Calculations on the Si0.59375Ge0.28125Sn0.125/germanium heterojunction grown on Si0.5Ge0.5(001) with HSE06 with spin–orbit coupling yield a CBM of Ge relative to Si0.59375Ge0.28125Sn0.125 of 0.290 eV, a VBM of Si0.59375Ge0.28125Sn0.125 relative to Ge of -0.325 eV, a computed Eg(Si0.59375Ge0.28125Sn0.125) of 0.716 eV and a computed Eg(Ge) of 0.681 eV.

Calculations on the gallium antimonide/In0.8125Ga0.1875As0.9375Sb0.0625 heterojunction grown on GaSb(001) with HSE06 with spin–orbit coupling yield a CBM of In0.8125Ga0.1875As0.9375Sb0.0625 relative to GaSb of -0.857 eV, a VBM of GaSb relative to In0.8125Ga0.1875As0.9375Sb0.0625 of 0.446 eV, a computed Eg(GaSb) of 0.589 eV and a computed Eg(In0.8125Ga0.1875As0.9375Sb0.0625) of 0.179 eV.

With a dielectric-dependent hybrid with spin–orbit coupling, we obtain for the β-Ga1.75Al0.25O3/β-AlGaO3 heterojunction grown on β-Ga1.75Al0.25O3(−201) a CBM of β-AlGaO3 relative to β-Ga1.75Al0.25O3 of 0.712 eV, a computed Eg(β-Ga1.75Al0.25O3) of 5.31 eV and a computed Eg(β-AlGaO3) of 6.14 eV.

Calculations on GaAs0.6875P0.3125/In0.1875Al0.8125As0.25P0.75 on GaAs(001) with HSE06 with spin–orbit coupling yield a CBM of In0.1875Al0.8125As0.25P0.75 relative to GaAs0.6875P0.3125 of -0.232 eV, a VBM of GaAs0.6875P0.3125 relative to In0.1875Al0.8125As0.25P0.75 of 0.673 eV, a computed Eg(GaAs0.6875P0.3125) of 1.55 eV and a computed Eg(In0.1875Al0.8125As0.25P0.75) of 1.99 eV.